Calculated properties

## tetragonal ZrAgZn₂ in No. 123, Na(Zr) defect, 1 in 8
r2SCAN results
a-axis length: 3.160 Å
c: 6.792 Å
doped-site bond distance d_avg, averaged over the 14 nearest neighbours: 3.057 Å
ΔV/V (per-atom volumes): 0.387 %

## Ti6PdAu in Pm-3, neutral Ti vacancy, 32-atom cell
r2SCAN+SOC results
DOS near E_F (about ±0.4 eV): 1.176 states/eV per atom

## Cs2KI3 in P-3m1, (11-20) surface, 10.5 Å film
PBEsol results
conduction band minimum below the vacuum level: 1.70 eV

## rhombohedral CsLi₂BiBr₆ in No. 148, Ge(Bi) defect, 1 in 4
BLYP results
net spin magnetization integrated over the cell: 0.999 Bohr magnetons
largest local magnetic moment (spin contribution): 0.214 Bohr magnetons

## monoclinic Fe₂Pd₆Ag in No. 12
PET-OMat-S (machine-learned potential) results
V/N: 15.0 Å³ per atom

## SrY3Zn4 in P4/mmm, neutral Zn-on-Sr antisite, 32-atom cell, from the pure elements
r2SCAN results
E_f: 0.80 eV

## rhombohedral Sc₄NiCu₂Ga in No. 166
PET-OMat-S (machine-learned potential) results
formation energy: -0.43 eV per atom

## YScIr in P-62m, (10-10) surface, 6.1 Å film
r2SCAN results
surface energy per unit area: 1.29 J m⁻²

## rhombohedral Ta₂VC₂ (112̄0) surface in No. 166, 6.1 Å film
HISS+SOC results
E_vac − E_F: 3.51 eV

## tetragonal Cs₂MoOBr₅ (100) surface in No. 107, 15.0 Å film
PET-OMat-S+D3(BJ) (machine-learned potential) results
surface energy per unit area: 0.16 J m⁻²

## monoclinic WSn₃S₄Se₄ in No. 8, neutral Vac(S) defect (site 2 of 3), 24-atom cell
r2SCAN results
DOS near E_F (about ±0.4 eV): 0.361 states/eV per atom

## trigonal InGaTe (112̄0) surface in No. 156, 8.3 Å film
LDA results
E_vac − E_F: 4.10 eV

## monoclinic Ti₅V₃C₂N₂ (010) surface in No. 8, 3.4 Å film
r2SCAN+rVV10 results
DOS near E_F (about ±0.2 eV): 0.890 states/eV per atom

## monoclinic Cu₄CoSi₂S₇ in No. 5
r2SCANh results
remark: not the ground state
net magnetic moment μ: 0.21 μB/atom

## trigonal Hf₃Ti₂Se₁₀ in No. 164, I(Se) defect (site 3 of 5), 1 in 30
r2SCAN+D3(BJ) results
a-axis length: 3.678 Å
c: 30.86 Å
doped-site bond distance d_avg, averaged over the 3 nearest neighbours: 2.950 Å
ΔV/V (per-atom volumes): 0.801 %

## hexagonal Ti₂GaN in No. 194
HSE06 results
DOS near E_F (about ±0.2 eV): 0.306 states/eV per atom